Simulation summary

## monoclinic ZrO2 (P21/c), Ge on Zr's site next to Nb on Zr's site, charge 0, spin 1/2, about C1 symmetry, nucleus: Zr with 7 O at 2.05 to 2.28 Å, 3.65 Å from the atom with the most spin
r2SCAN on HSE06 geometries results
remark: hardly checked against measurements for such a metal; this charge is never the stable one; the isotropic part is numerically unsure by about 3 MHz; the isotropic part lacks core polarization; in a test radical the isotropic part was over 25% off the all-electron value
⁹¹Zr isotropic hyperfine coupling constant: -6.03 MHz

## In-Ga-Zn oxide (amorphous, 3:1:1 metal atomic ratio), O atom (bonded to 2 In and 1 Ga; 2.36 Å from the defect) at interstitial H (charge +1; as a hydroxyl; nearest metals In at 2.6 Å, In at 2.6 Å, In at 2.6 Å, Ga at 2.7 Å and In at 2.8 Å)
DFT (r2SCAN) results
remark: not checked against measurements; a learned potential made the glass; includes a lasting rearrangement of the glass; without the cell's charged background, about 0.2 eV higher per unit of positive charge; with the core hole its sign may differ
initial-state contribution to the O 1s binding energy shift from the average over O atoms in the defect-free film: 0.33 eV
initial-state O 1s core-level binding energy shift relative to the same atom in the defect-free structure: -0.20 eV

## gas-phase dissociation YH(tBu)2 → Y(tBu)2 + H
B2GP-PLYP-D3(BJ)//ωB97X-D3(BJ) results
remark: not checked against measurements
bond cleavage energy at 0 K: 3.00 eV

## In-Ga-Zn oxide (amorphous, 2:1:3 metal atomic ratio), O atom (bonded to 2 In and 1 Zn; to 2 In and 2 Zn without the defect; 2.77 Å from the defect) at an O vacancy (charge +2; the missing O was bonded to 3 In and 1 Zn; nearest metals In at 2.3 Å, In at 2.3 Å, In at 2.4 Å, Zn at 2.8 Å and Zn at 3.3 Å)
HSE06 on r2SCAN geometries results
remark: such values missed their lab check; a learned potential made the glass
C_Q(¹⁷O): 5.14 MHz

## α-cristobalite SiO2(101) with 4.9 single silanols per nm², Cl atom (in C2H5Cl3W; bonded to W; accepting an H bond from O; one of 3 alike) of the adsorbed product of the step O-WCl4* + BEt3 → O-WEtCl3* + BEt2Cl (earlier: WCl5 binds at O-H and loses Cl as HCl), coverage 0.61 per nm²
PBEsol ΔSCF on r2SCAN+rVV10 geometries results
remark: not checked against measurements; the product may have lower forms
Cl 2p3/2 core-level shift (CLS) from the line of Cl bound to H in gas-phase HCl: -2.60 eV

## Si–O bond cleavage in SiH(GeH₃)₂-OH (a cluster model of SiGe) by F⁻ in aqueous solution, 3 further explicit waters, etchant at 1 mol/L, associative path
PBE0-D3(BJ)/SMD//B3LYP-D4 results
remark: this method missed its lab check; the change with temperature is unreliable; rough, as its top isn't a saddle
per-bond log10 TST rate (rate in s⁻¹) for 1 M etchant at T = 80 °C: -2.1

## cubic Y2O3 (Ia-3), F on O's site next to F on O's site, charge +1, spin 1/2, about C1 symmetry, nucleus: O with 4 Y at 2.19 to 2.33 Å, 2.19 Å from the atom with the most spin
r2SCAN on HSE06 geometries results
remark: this charge is never the stable one
quadrupolar coupling constant χ of oxygen-17: -0.91 MHz
net unpaired spin inside the atomic Voronoi polyhedron: 0.048 electrons

## isolated Mo adatom on Al(111) under 3% biaxial compressive strain
r2SCAN+rVV10 results
remark: the adatom is metastable, as it's lower once it enters or rearranges the surface; functionals disagree on its spin
minimum adatom–Al distance in the ground-state adsorption geometry: 2.30 Å
elevation above the unadsorbed surface's outermost atom at the energetically lowest site: 1.59 Å
adatom local spin magnetic moment, magnitude, by Hirshfeld analysis at the energetically most favourable site: 1.32 μ_B

## ZnTe (F-43m), interstitial Pd
DD-RSH-CAM results
remark: a lower state may be missing; a further charge may be stable; this method missed its lab check
maximum stable charge state: 1 e
lowest stable net charge: 0.00 e

## corundum (Al₂O₃), complex formed by substitutional gallium on the aluminum site and the copper interstitial, charge 0, spin 1/2, about C3 symmetry, nucleus: O with 3 Al at 1.80 to 1.90 Å and 1 Cu at 2.16 Å, 2.31 Å from the atom with the most spin, mean of 3 alike
DD-PBE0 on HSE06 geometries results
remark: this charge is never the stable one
¹⁷O isotropic hyperfine coupling constant: -148 MHz
A_dip(¹⁷O) (A∥ = A_iso + 2A_dip): -17.8 MHz
quadrupolar coupling constant χ of oxygen-17: -2.10 MHz
net unpaired spin inside the atomic Voronoi polyhedron: 0.112 electrons

## Ga1 N1, complex formed by substitutional boron on the gallium site and substitutional lithium on the gallium site, charge -2, C1 symmetry, local vibrational mode: the 2nd highest of 8 found about its light atoms
DFT (r2SCAN) results
remark: further local modes may be missing; may lie within the host's longitudinal optical band
tilt of the defect B atom's oscillation direction away from the c-axis: 35 °

## Si (Fd3̄m), ordered alloy with selenium at a site fraction x = 1/16 on the silicon sublattice, neutral Si15Se cell of symmetry R3m, in tension along [111], other stresses relaxed
DFT (r2SCAN) results
remark: the cell distorts with no load, and only one orientation of that was followed; a metastable form, as the cell has a lower one with no load
transverse strain along [11̄0] at 15% tensile strain: -2.0 %
transverse strain along [11̄0] at 16.3% tensile strain: -2.0 %
transverse strain along [11̄0] at 17.5% tensile strain: -2.0 %
transverse strain along [11̄0] at 18.1% tensile strain: -2.0 %
transverse strain along [11̄0] at 18.8% tensile strain: -1.9 %
transverse strain along [11̄0] at 20% tensile strain: -1.8 %

## reaction of Ru(cymene)(chd) with OH in the gas phase to form Ru(cyclo[C(CH(CH₂)(CH₃))CHCHC(CH₃)CHCH])(chd) + H₂O, chd: 1,3-cyclohexadiene, cymene: p-cymene
ωB97M-V//ωB97X-D3(BJ) results
quantum tunnelling correction factor at 100 °C from the Eckart model for the highest transition state: 1
quantum tunnelling correction factor at 200 °C from the Eckart model for the highest transition state: 1
quantum tunnelling correction factor at 300 °C from the Eckart model for the highest transition state: 1
quantum tunnelling correction factor at 400 °C from the Eckart model for the highest transition state: 1

## α-GeSe (Pnma), substitutional lead on the germanium site
r2SCAN+rVV10 with HSE06 band edges results
stable dopant charge state q (the only one): 0.00 e

## GaN with SiO₂ films on its polar faces, Si atom (bonded to 4 O at 1.57 to 2.04 Å; 4.3 Å from the defect's centre; 2.5 Å into the amorphous SiO2 from the interface at the Ga face (0001) of GaN) at an O vacancy with added H (charge +3; 1.6 Å into the amorphous SiO2 from the interface at the Ga face (0001) of GaN) in a stack
r2SCAN ΔSCF on HSE06 geometries results
remark: atoms' shifts narrowly missed their lab check; one small model of the interface; atoms move off their sites; the passivant doesn't stay bonded at the defect; the frozen core made Si's shifts 12% too large in test molecules
defect-induced shift in the Si 2p binding energy of the same atom: 2.46 eV

## dissociation of adsorbed RhCl(PF₃)₂ into adsorbed Rh(PF₃)₂ and Cl on Zn-precovered Rh(111) (15.9 Zn atoms per nm²), 1.57 nm² cell
r2SCAN+rVV10//rev-vdW-DF2 results
remark: the same calculation in rev-vdW-DF2 missed its lab check on clean surfaces' barriers; the slab's lower magnetic state isn't used
TS energy vs. gas-phase reactant: -2.85 eV
ΔΔE_TS (covered − clean, each vs. gas phase): 0.81 eV

## gas-phase dissociative ionization e⁻ + YCl2(OtBu) → YCl(OtBu) + Cl⁺ + 2 e⁻
PBE0-D3(BJ)//ωB97X-D3(BJ) results
remark: not checked against measurements
minimum energy thermochemically required for the reaction at 0 K: 18.18 eV

## β-Si3N4(0001) with 6.0 NH2 and 6.0 NH per nm², reaction Al-N-H* + Ti(NMe2)4 → Al-N-Ti(NMe2)3* + HNMe2 (next cycle's ligand exchange; following N-H* + AlMe3 → N-AlMe2* + CH4 and then N-AlMe2* + NH3 → N-AlMe(NH2)* + CH4 and then N-AlMe(NH2)* + NH3 → N-Al(NH2)2* + CH4; the grafted Al is bonded to one N and two NH2 of the surface), 1.50 nm² cell
HSE06-D3(BJ)//r2SCAN+rVV10 results
theoretical band gap of the thin slab before the reaction step (surface states included): 4.15 eV
highest occupied orbital energy E_HOMO of the unreacted slab (vacuum level at zero): -5.02 eV
pre-reaction slab LUMO (vs. vacuum): -0.87 eV
theoretical band gap of the thin slab at the transition state (surface states included): 3.39 eV
theoretical HOMO–LUMO gap of the thin slab after reaction (including surface states, any gaseous by-product removed): 3.82 eV
highest occupied orbital energy E_HOMO of the reacted slab (vacuum level at zero, any gaseous product desorbed): -4.96 eV

## TaN (P-62m), Co migration by the vacancy mechanism, on Ta's site, paired with a vacancy of Ta, rich limits set by the pure elements or spontaneous vacancies, ignoring other compounds
DFT (r2SCAN) results
remark: this method missed its lab check; may not be converged with the cell's size; a lower path may be missing; diffusion in real samples may be far faster
Ta-rich activation energy for diffusion via equilibrium vacancies: 6.56 eV
N-rich activation energy for diffusion via equilibrium vacancies: 3.86 eV

## short-circuited TiN(111)/HfO₂(001)/TiN(111) capacitor with a polar Pca2_1 film and Ti-terminated electrodes, 8 cation planes thick, rock-salt TiN strained to fit the film, abrupt single-domain model, polarization counted from cubic fluorite, with 1/2 O added for each outermost cation at its top interface
PBEsol with a finer k-mesh on r2SCAN+rVV10 geometries results
remark: not checked against measurements
[E(P↑) − E(P↓)]/A: 0.00 J m⁻²

## a-Si:H with C_H = 10 at.% (simulation cell: H₁₂Si₁₀₈), reaction Si-H + CH3OH → Si-OCH3 + H2 of one molecule with one Si-H bond, at one 1.5 Å bond picked as typical, with the attacked Si bonded to H at 1.50, Si at 2.38, Si at 2.39 and Si at 2.41 Å, and the leaving H to 1 Si
transition-state theory on r2SCAN+rVV10 results
remark: not checked against measurements; a learned potential made the glass; some cells of the glass have a lower form; no tunnelling or back reaction
log₁₀ of the pseudo-first-order rate constant per bond in s⁻¹, in equilibrium with gas at 1 bar and 400 °C: -13.4
log₁₀ of the pseudo-first-order rate constant per bond in s⁻¹, in equilibrium with gas at 1 bar and 900 °C: -6.0

## Si₄O₅N₂-on-silicon system with (001) substrate orientation, added O atom (bonded to 2 Si at 1.64 Å with an angle of 122°; 3.6 Å into the amorphous Si4O5N2 from the interface) at an N dangling bond (backed by two Si) with O in place of the N (charge 0; 3.6 Å into the amorphous Si4O5N2 from the interface) in a stack
HSE06 ΔSCF results
remark: atoms' shifts narrowly missed their lab check; one small model of the interface
O 1s BE shift (reference: mean peak position inside the amorphous Si₄O₅N₂, defect absent): -0.31 eV

## In-Ga-Zn oxide (amorphous, 3:2:1 metal atomic ratio), O atom (bonded to 1 In, 1 Ga and 1 Zn; 2.57 Å from the defect) at interstitial H (charge -1; as a hydroxyl; nearest metals Ga at 2.4 Å, In at 2.5 Å, In at 2.8 Å, In at 3.0 Å and In at 3.6 Å)
LAK on r2SCAN geometries results
remark: such values missed their lab check; a learned potential made the glass; it may ionize in a larger cell; metals trap two of the electrons, and in HSE06 such forms are almost never as stable as charge +1
C_Q(¹⁷O): 4.50 MHz

## amorphous SiOₓ with x = 1.75 (modelled as Si40O70), reaction Si-Si + HCl → Si-Cl + H-Si of one molecule with one Si-Si bond, at one 2.34 Å bond picked as typical, with the attacked Si bonded to 3 O and 1 Si, and the leaving Si to 3 O and 1 Si at angles of 102°, 115° and 120° to the bond
r2SCAN+rVV10 results
remark: not checked against measurements; the glass is a bond-switching model
pre-reaction complex (PRC) formation energy from the free gas molecule and the empty glass host: -0.24 eV